Calculated properties

- HfZrO4 (P-4m2), neutral Zr vacancy, 24-atom cell: PBEsol M_tot per cell 4 μB, maximum local spin moment 0.692 μB
- CuFeTi2O6 (R3, no. 146), point defect Ga_Ti (site 2 of 2), 1 in every 8 substituted: r2SCAN M_tot per cell 21 μB, maximum local spin moment 3.844 μB
- GaAlO3 (P1, no. 1), point defect Va_Ga^× (6-fold site), supercell size: 30 atoms: PBEsol+D3 M_tot per cell 3 μB, maximum local spin moment 0.507 μB
- In3AlP3Sb (Amm2, no. 38), point defect In_Sb^×, supercell size: 32 atoms: PBE (remark: doubtful) M_tot per cell 0.444 μB, maximum local spin moment 0.053 μB
- Li2TaNbO6 (R3, no. 146), point defect Li_i^×, supercell size: 40 atoms: revPBE (remark: doubtful) M_tot per cell 0.048 μB, maximum local spin moment 0.012 μB
- SnSi5C6 (P3m1, no. 156), point defect P_Si (site 5 of 5), 1 in every 15 substituted: PBEsol (remark: doubtful) M_tot per cell 0.246 μB, maximum local spin moment 0.012 μB
- CrN (I4/mmm), O substituting for N, 1 in 16: PBEsol M_tot per cell 0.421 μB, maximum local spin moment 2.237 μB
- manganese bismuth (P6_3/mmc, no. 194), point defect Sb_Bi, 25% Sb substitution: r2SCAN M_tot per cell 15.53 μB, maximum local spin moment 4.015 μB